First-principles data

At the r2SCAN+U level, RbK2NpCl6 (space group #14) shows a mean Bader charge on rubidium atoms of 0.87 e, a mean Bader charge on potassium atoms of 0.88 e, a mean Bader charge on neptunium atoms of 2.11 e and a mean Bader charge on chlorine atoms of -0.79 e.
According to r²SCAN, Y2RhPt3In2 (space group #156) has a mean Bader charge on yttrium atoms of 1.80 e, a mean Bader charge on rhodium atoms of -0.93 e, a mean Bader charge on platinum atoms of -1.27 e and a mean Bader charge on indium atoms of 0.57 e.
At the r²SCAN level, LaPd8 (space group #139) shows a mean Bader charge on lanthanum atoms of 1.45 e and a mean Bader charge on palladium atoms of -0.18 e.
According to r2SCAN+rVV10, FrS3 (space group #2) has a mean Bader charge on francium atoms of 0.83 e and a mean Bader charge on sulfur atoms of -0.28 e.